Relaxed structures from a DFT study of interstitial H in amorphous In-Sn-Zn oxide (In:Sn:Zn = 4:1:1)

They can include metastable forms and reference structures, such as a clean host or a free molecule. Learned potentials proposed many of the starting structures, and made any amorphous part.

A periodic cell (HIn40O90Sn10Zn10, charge -1), relaxed in r2SCAN:
151
Lattice="12.4676 0 0 0 12.4676 0 0 0 12.4676" pbc="T T T"
O 6.032 2.053 0.005
In 6.732 0.004 0.246
O 4.487 0.018 0.705
Sn 4.148 2.063 0.799
O 1.19 7.333 0.757
O 2.021 1.842 0.926
In 10.551 3.549 0.978
O 0.096 11.939 1.015
O 3.702 4.121 1.139
O 2.783 10.45 1.056
O 9.656 9.15 1.158
O 6.773 10.605 1.171
Sn 10.814 10.771 1.193
O 6.798 4.406 1.406
O 12.228 4.862 1.55
In 1.048 9.459 1.476
O 8.935 6.677 1.577
In 6.237 8.549 1.591
O 11.242 1.797 1.789
In 1.653 3.879 1.816
O 7.641 0.681 2.084
Zn 9.531 1.068 2.249
In 0.662 0.866 2.443
In 4.938 5.182 2.442
Zn 1.982 6.77 2.393
O 3.856 6.916 2.473
In 3.962 11.319 2.599
O 4.69 2.081 2.715
O 9.791 4.303 2.848
Sn 8.041 5.296 2.755
O 11.984 10.114 2.807
O 9.731 11.568 2.804
O 11.473 7.355 2.87
Sn 9.604 8.124 2.901
O 4.948 9.451 2.892
O 6.448 6.554 3.022
In 7.534 11.083 3.055
O 7.72 8.934 3.227
O 1.693 8.522 3.314
O 1.366 2.615 3.425
O 2.526 0.16 3.548
O 1.433 5.352 3.623
In 11.672 5.418 3.576
In 6.456 1.566 3.675
O 5.604 11.969 3.79
In 3.677 8.343 4.115
O 9.711 1.631 4.212
O 7.403 3.818 4.236
O 4.149 4.325 4.216
O 8.944 6.627 4.233
H 10.671 1.487 4.299
In 3.286 2.095 4.327
In 12.423 8.466 4.449
In 11.09 11.243 4.485
O 12.433 0.458 4.554
O 10.203 9.152 4.663
In 7.032 7.598 4.847
O 3.341 10.386 4.864
O 11.537 3.862 4.957
In 9.379 3.56 5.123
Zn 0.358 2.385 5.311
O 7.451 10.921 5.324
Sn 2.572 5.109 5.354
In 1.799 11.683 5.422
O 5.106 1.997 5.504
O 11.876 6.687 5.532
In 5.328 10.617 5.507
O 3.093 6.994 5.569
O 0.243 10.207 5.633
In 8.053 0.574 5.724
O 5.329 8.521 5.662
In 5.788 4.028 5.78
O 2.163 3.127 5.87
O 6.446 5.986 6.065
In 9.977 7.243 6.174
O 9.898 11.898 6.162
O 9.616 5.132 6.554
O 8.112 8.067 6.631
In 8.872 10.054 6.576
O 2.796 0.582 6.728
O 9.138 2.105 6.798
O 4.087 4.81 6.87
In 11.732 4.78 6.915
O 1.337 5.264 7.089
In 4.729 6.896 7.081
In 4.835 0.885 7.298
O 11.937 2.604 7.269
In 10.789 0.863 7.53
O 10.461 8.997 7.475
O 4.949 11.124 7.54
O 7.023 3.8 7.638
Zn 7.738 5.747 7.635
O 0.033 12.213 7.563
O 6.93 0.664 7.784
In 12.341 10.085 7.799
In 2.729 3.587 8.014
O 2.071 10.677 8.109
O 3.282 7.812 8.315
Sn 8.087 2.258 8.548
In 1.771 0.274 8.588
O 4.514 2.52 8.575
O 8.188 10.317 8.587
O 0.261 8.278 8.705
O 5.974 6.307 8.755
In 1.534 6.598 8.761
O 9.098 6.49 8.871
Zn 8.99 8.415 8.857
Sn 3.587 9.683 8.879
O 11.793 5.002 9.035
Zn 5.694 4.266 9.092
O 1.514 2.32 9.167
Zn 12.04 3.009 9.246
In 6.347 11.194 9.228
O 9.512 0.706 9.262
O 9.626 3.318 9.47
O 2.844 5.061 9.487
O 5.412 9.268 9.617
O 11.479 10.738 9.762
O 6.935 2.588 10.144
Sn 10.033 5.207 10.143
O 4.601 12.226 10.116
Zn 5.109 1.681 10.33
In 9.327 11.133 10.265
In 11.736 8.626 10.538
In 5.653 7.255 10.573
O 9.508 8.975 10.665
O 2.791 9.641 10.748
O 1.741 0.039 10.786
O 11.915 1.644 10.816
O 0.969 6.971 10.761
Zn 9.945 1.846 10.937
O 7.437 11.877 10.875
O 5.654 4.752 11.043
In 1.496 2.218 11.323
O 3.62 2.545 11.341
In 12.237 11.969 11.344
In 3.551 4.833 11.442
O 8.45 5.34 11.429
O 10.861 6.842 11.43
O 11.244 4.313 11.602
O 3.979 6.876 11.714
Zn 2.439 7.955 11.659
In 3.332 11.419 11.707
Sn 7.215 3.73 11.94
O 1.513 4.343 12.084
O 10.169 11.902 12.09
Sn 0.082 5.835 12.17
In 8.911 7.55 12.153
O 6.823 7.844 12.207
O 12.183 9.74 12.294
O 8.922 2.625 12.415

A periodic cell (HIn40O90Sn10Zn10, charge -1), relaxed in HSE06:
151
Lattice="12.4676 0 0 0 12.4676 0 0 0 12.4676" pbc="T T T"
O 6.04 2.046 0.003
In 6.733 12.46 0.245
O 4.497 0.01 0.702
Sn 4.163 2.051 0.801
O 1.181 7.323 0.764
O 2.035 1.832 0.917
In 10.553 3.559 0.982
O 0.053 11.978 1.005
O 3.707 4.099 1.144
O 2.72 10.518 1.076
O 9.675 9.155 1.174
O 6.825 10.608 1.175
Sn 10.824 10.774 1.199
O 6.803 4.418 1.403
O 12.25 4.863 1.548
In 1.046 9.441 1.488
O 8.896 6.713 1.581
In 6.29 8.578 1.575
O 11.241 1.824 1.803
In 1.658 3.862 1.798
O 7.64 0.668 2.075
Zn 9.531 1.073 2.267
In 0.663 0.869 2.435
In 4.937 5.177 2.44
Zn 1.946 6.758 2.42
O 3.817 6.864 2.5
In 3.954 11.305 2.601
O 4.706 2.061 2.714
O 9.797 4.346 2.822
Sn 8.036 5.308 2.754
O 4.891 9.409 2.783
O 12.003 10.135 2.806
O 9.749 11.571 2.811
O 11.461 7.353 2.884
Sn 9.603 8.13 2.902
O 6.441 6.549 3.024
In 7.564 11.087 3.058
O 7.719 8.94 3.232
O 1.683 8.516 3.327
O 1.379 2.61 3.406
O 2.54 0.172 3.547
O 1.422 5.329 3.645
In 11.678 5.42 3.575
In 6.446 1.504 3.687
O 5.612 11.914 3.772
In 3.688 8.331 4.089
O 9.719 1.664 4.213
O 4.153 4.321 4.215
O 8.937 6.647 4.224
H 10.677 1.537 4.28
In 3.291 2.115 4.308
O 7.432 3.88 4.255
In 12.412 8.483 4.449
O 12.449 0.452 4.542
In 11.1 11.253 4.491
O 10.219 9.164 4.645
In 7.03 7.588 4.843
O 3.366 10.383 4.826
O 11.528 3.876 4.957
In 9.373 3.576 5.133
Zn 0.362 2.396 5.303
O 7.466 10.93 5.322
Sn 2.579 5.107 5.354
In 1.824 11.676 5.382
O 5.082 2.012 5.503
O 11.873 6.712 5.532
In 5.344 10.612 5.51
O 3.121 6.981 5.553
O 5.332 8.524 5.631
O 0.259 10.221 5.643
In 8.049 0.594 5.732
In 5.794 4.036 5.769
O 2.169 3.13 5.862
O 6.43 6 6.077
In 9.977 7.259 6.143
O 9.897 11.91 6.157
O 9.634 5.156 6.543
O 8.127 8.082 6.605
In 8.866 10.071 6.588
O 2.781 0.545 6.73
O 9.145 2.119 6.799
O 4.085 4.804 6.863
In 11.727 4.782 6.911
O 1.329 5.268 7.082
In 4.715 6.893 7.076
In 4.838 0.89 7.275
O 11.93 2.602 7.268
In 10.779 0.867 7.532
O 10.462 9.011 7.46
O 4.998 11.189 7.501
O 7.026 3.811 7.631
Zn 7.734 5.758 7.639
O 0.002 12.198 7.625
O 6.945 0.709 7.761
In 12.335 10.082 7.818
In 2.74 3.579 8.006
O 2.082 10.664 8.164
O 3.249 7.787 8.31
Sn 8.086 2.269 8.541
In 1.765 0.263 8.58
O 4.508 2.499 8.567
O 8.18 10.319 8.593
O 5.951 6.314 8.76
In 1.508 6.576 8.77
O 0.264 8.295 8.753
O 9.088 6.486 8.89
Zn 9.026 8.416 8.853
Sn 3.53 9.624 8.949
O 11.778 5 9.029
Zn 5.709 4.255 9.093
O 1.534 2.305 9.161
Zn 12.071 3.014 9.235
In 6.321 11.172 9.226
O 9.51 0.719 9.261
O 9.607 3.336 9.466
O 2.82 5.034 9.486
O 5.378 9.254 9.585
O 11.463 10.731 9.792
O 6.939 2.595 10.138
Sn 10.03 5.208 10.147
O 4.597 12.2 10.141
Zn 5.111 1.664 10.324
In 9.311 11.132 10.273
In 5.658 7.231 10.582
In 11.732 8.639 10.573
O 9.509 8.969 10.672
O 1.724 0.027 10.783
O 11.928 1.66 10.818
O 0.974 6.939 10.769
O 2.804 9.613 10.817
Zn 9.95 1.881 10.916
O 7.414 11.851 10.87
O 5.657 4.736 11.046
In 1.514 2.199 11.317
O 3.628 2.531 11.35
In 12.213 11.988 11.344
In 3.552 4.805 11.428
O 8.453 5.339 11.431
O 10.871 6.843 11.438
O 11.235 4.328 11.611
O 3.985 6.838 11.694
Zn 2.439 7.907 11.692
In 3.309 11.43 11.723
Sn 7.218 3.727 11.943
O 1.516 4.328 12.083
O 10.16 11.877 12.092
Sn 0.085 5.822 12.17
In 8.918 7.544 12.15
O 6.831 7.857 12.186
O 12.19 9.742 12.32
O 8.93 2.65 12.408

A periodic cell (HIn40O90Sn10Zn10, charge -1), relaxed in r2SCAN:
151
Lattice="12.4676 0 0 0 12.4676 0 0 0 12.4676" pbc="T T T"
O 6.03 2.043 0.03
In 6.731 12.457 0.254
O 4.482 0.001 0.696
Sn 4.131 2.047 0.787
O 1.206 7.319 0.756
O 2.011 1.838 0.914
In 10.553 3.555 0.975
O 2.782 10.421 1.027
O 0.11 11.926 1.009
O 3.706 4.111 1.134
O 9.654 9.151 1.168
O 6.782 10.582 1.168
Sn 10.841 10.743 1.188
O 6.808 4.388 1.435
O 12.246 4.865 1.543
In 1.056 9.43 1.475
O 8.908 6.702 1.593
In 6.251 8.523 1.596
O 11.273 1.796 1.751
In 1.656 3.87 1.81
O 7.652 0.654 2.096
Zn 9.605 0.986 2.156
In 0.664 0.855 2.442
In 4.951 5.161 2.445
Zn 1.989 6.75 2.392
O 3.861 6.886 2.476
In 3.94 11.28 2.577
O 4.626 2.064 2.714
O 9.816 4.333 2.819
Sn 8.055 5.298 2.776
O 12.008 10.115 2.814
O 9.756 11.558 2.803
O 11.479 7.366 2.87
Sn 9.609 8.128 2.913
O 4.935 9.422 2.868
O 6.452 6.549 3.04
In 7.555 11.062 3.044
O 7.722 8.928 3.246
O 1.706 8.505 3.312
O 1.345 2.611 3.42
O 2.536 0.146 3.526
H 8.635 2.219 3.65
O 1.433 5.342 3.627
In 11.674 5.423 3.564
In 6.333 1.457 3.669
O 5.584 11.908 3.766
O 9.382 1.785 4.091
In 3.689 8.319 4.111
O 4.158 4.311 4.22
In 3.241 2.087 4.35
O 7.46 3.875 4.284
O 8.967 6.63 4.255
In 12.437 8.475 4.447
In 11.114 11.273 4.485
O 0.03 0.429 4.571
O 10.207 9.171 4.667
In 7.045 7.586 4.865
O 3.342 10.367 4.86
O 11.528 3.898 4.978
In 9.412 3.632 5.248
Zn 0.291 2.364 5.277
O 7.447 10.945 5.319
Sn 2.579 5.1 5.351
In 1.806 11.674 5.406
O 5.085 1.987 5.505
O 11.891 6.703 5.536
In 5.326 10.599 5.511
O 3.102 6.983 5.571
O 0.245 10.203 5.642
In 8.027 0.596 5.722
O 5.336 8.51 5.662
In 5.805 4.021 5.775
O 2.125 3.133 5.871
O 6.457 5.985 6.09
O 9.885 11.945 6.122
In 9.999 7.283 6.178
O 9.648 5.194 6.642
O 8.124 8.088 6.643
In 8.881 10.082 6.567
O 2.795 0.582 6.715
O 9.128 2.107 6.798
O 4.097 4.795 6.863
In 11.776 4.819 6.931
O 1.365 5.283 7.106
In 4.729 6.884 7.082
In 4.826 0.878 7.307
O 11.912 2.622 7.265
In 10.784 0.87 7.528
O 10.462 9.027 7.482
O 4.948 11.113 7.542
O 7.033 3.801 7.649
O 0.016 12.214 7.578
Zn 7.734 5.767 7.672
O 6.924 0.668 7.784
In 12.354 10.088 7.806
In 2.732 3.593 8.016
O 2.073 10.685 8.103
O 3.294 7.828 8.305
In 1.763 0.283 8.576
Sn 8.083 2.255 8.564
O 4.515 2.52 8.575
O 8.2 10.337 8.583
O 0.254 8.269 8.699
O 5.964 6.301 8.766
In 1.562 6.616 8.771
O 9.054 6.51 8.944
Zn 8.983 8.434 8.857
Sn 3.603 9.699 8.864
Zn 5.694 4.263 9.104
O 11.793 5.01 9.051
O 1.506 2.329 9.156
Zn 12.027 3.014 9.241
In 6.358 11.196 9.231
O 9.507 0.708 9.262
O 9.622 3.319 9.476
O 2.871 5.07 9.488
O 5.424 9.272 9.616
O 11.486 10.737 9.777
O 4.604 12.223 10.102
O 6.933 2.574 10.161
Sn 10.03 5.207 10.157
Zn 5.11 1.676 10.327
In 9.334 11.136 10.277
In 11.735 8.621 10.535
In 5.655 7.268 10.573
O 9.512 8.981 10.672
O 2.797 9.639 10.727
O 1.743 0.044 10.775
O 11.913 1.641 10.806
O 0.975 6.98 10.762
Zn 9.947 1.848 10.941
O 7.442 11.877 10.881
O 5.665 4.741 11.058
In 1.492 2.225 11.312
O 3.62 2.537 11.331
In 12.242 11.978 11.345
In 3.564 4.833 11.447
O 10.866 6.839 11.441
O 8.472 5.311 11.476
O 11.255 4.305 11.6
O 3.987 6.879 11.715
Zn 2.45 7.962 11.658
In 3.329 11.414 11.691
Sn 7.218 3.714 11.964
O 1.523 4.341 12.07
O 10.175 11.9 12.109
Sn 0.093 5.83 12.164
In 8.917 7.546 12.156
O 6.831 7.837 12.203
O 12.186 9.717 12.301
O 8.926 2.597 12.43

A periodic cell (HIn40O90Sn10Zn10, charge -1), relaxed in HSE06:
151
Lattice="12.4676 0 0 0 12.4676 0 0 0 12.4676" pbc="T T T"
O 6.042 2.034 0.043
In 6.74 12.448 0.262
O 1.206 7.314 0.75
O 4.492 12.457 0.688
Sn 4.147 2.033 0.791
O 2.025 1.83 0.905
In 10.562 3.559 0.968
O 2.714 10.486 1.034
O 0.069 11.966 1
O 3.713 4.086 1.141
O 9.676 9.166 1.185
O 6.834 10.586 1.176
Sn 10.85 10.758 1.196
O 6.817 4.398 1.438
O 12.282 4.868 1.532
In 1.051 9.408 1.482
O 8.854 6.756 1.597
In 6.311 8.552 1.579
O 11.274 1.824 1.773
In 1.665 3.85 1.791
O 7.648 0.636 2.102
Zn 9.606 1.015 2.22
In 0.666 0.857 2.435
In 4.957 5.148 2.446
Zn 1.951 6.734 2.41
O 3.819 6.818 2.51
In 3.927 11.256 2.572
O 4.638 2.033 2.716
O 4.867 9.367 2.744
O 9.832 4.397 2.761
Sn 8.057 5.315 2.772
O 12.026 10.131 2.81
O 9.778 11.571 2.817
O 11.468 7.364 2.881
Sn 9.609 8.141 2.912
O 6.447 6.542 3.045
In 7.587 11.066 3.051
O 1.696 8.495 3.318
O 7.721 8.937 3.255
O 1.357 2.605 3.403
O 2.548 0.15 3.525
O 1.42 5.319 3.649
In 11.676 5.423 3.552
In 6.309 1.373 3.692
H 8.575 2.27 3.707
O 5.584 11.832 3.749
O 9.364 1.86 4.085
In 3.699 8.298 4.079
O 4.165 4.299 4.221
O 8.967 6.651 4.244
In 3.243 2.105 4.334
O 7.499 3.947 4.313
In 12.431 8.487 4.445
In 11.126 11.274 4.494
O 0.04 0.422 4.558
O 10.224 9.18 4.651
O 3.36 10.355 4.827
In 7.048 7.57 4.862
O 11.511 3.919 4.98
Zn 0.287 2.378 5.264
In 9.405 3.654 5.286
Sn 2.587 5.097 5.346
O 7.448 10.942 5.332
In 1.827 11.664 5.366
O 5.05 1.994 5.515
O 11.891 6.728 5.537
In 5.332 10.582 5.518
O 3.126 6.969 5.555
O 5.339 8.504 5.622
O 0.262 10.212 5.65
In 8.01 0.609 5.728
In 5.81 4.023 5.768
O 2.124 3.14 5.865
O 6.444 5.993 6.105
In 10.002 7.301 6.147
O 9.876 11.956 6.111
O 9.667 5.225 6.645
O 8.139 8.099 6.619
In 8.873 10.096 6.581
O 2.778 0.542 6.719
O 9.113 2.11 6.805
O 4.096 4.79 6.854
In 11.78 4.832 6.928
O 1.364 5.294 7.106
In 4.719 6.88 7.075
In 4.813 0.875 7.295
O 11.892 2.618 7.257
In 10.764 0.871 7.527
O 10.464 9.039 7.466
O 4.957 11.129 7.527
O 12.446 12.203 7.625
O 7.029 3.803 7.652
Zn 7.725 5.779 7.683
O 6.914 0.684 7.782
In 12.353 10.084 7.823
In 2.74 3.595 8.01
O 2.072 10.681 8.156
O 3.287 7.841 8.287
In 1.741 0.278 8.566
Sn 8.071 2.253 8.566
O 4.501 2.501 8.568
O 8.201 10.341 8.591
O 0.255 8.282 8.735
O 5.939 6.31 8.775
In 1.57 6.623 8.771
Zn 9.023 8.431 8.853
Sn 3.593 9.694 8.89
O 11.769 4.998 9.043
O 9.036 6.504 8.974
O 1.521 2.321 9.147
Zn 5.702 4.262 9.109
Zn 12.047 3.015 9.227
In 6.353 11.194 9.231
O 9.498 0.715 9.257
O 9.594 3.328 9.477
O 2.869 5.06 9.482
O 5.42 9.272 9.586
O 11.478 10.729 9.801
O 4.604 12.2 10.11
O 6.934 2.561 10.164
Sn 10.026 5.2 10.161
Zn 5.107 1.663 10.319
In 9.326 11.127 10.289
In 5.655 7.288 10.568
In 11.738 8.63 10.565
O 9.521 8.971 10.677
O 1.729 0.037 10.769
O 11.926 1.652 10.804
O 0.99 6.955 10.759
O 2.845 9.623 10.762
Zn 9.95 1.868 10.922
O 7.432 11.852 10.888
O 5.671 4.708 11.065
In 1.511 2.209 11.304
O 3.629 2.52 11.342
In 12.225 11.991 11.344
In 3.575 4.813 11.436
O 10.882 6.838 11.446
O 8.481 5.303 11.487
O 11.255 4.318 11.604
O 4 6.85 11.69
Zn 2.462 7.933 11.667
In 3.312 11.423 11.696
Sn 7.222 3.705 11.971
O 1.535 4.328 12.059
In 8.926 7.536 12.147
O 10.173 11.879 12.105
Sn 0.106 5.818 12.153
O 6.844 7.855 12.178
O 12.195 9.723 12.319
O 8.934 2.615 12.423
